DFT results

Task: estimate the HSE06 on r2SCAN geometries result for an In atom (bonded to 4 O and 1 H; to 5 O without the defect; 2.17 Å from the defect) at an O vacancy holding two H (charge 0; as two H on metals; the missing O was bonded to 2 In, 1 Ga and 1 Zn; nearest metals Ga at 1.8 Å, In at 2.2 Å, In at 2.3 Å, Zn at 2.3 Å and In at 3.6 Å) in InGaZnO4 (amorphous, quench rate = 270 K/ps) (remark: such values missed their lab check, which had only other elements; a learned potential made the glass).
Answer: quadrupole coupling constant C_Q of ¹¹⁵In -86 MHz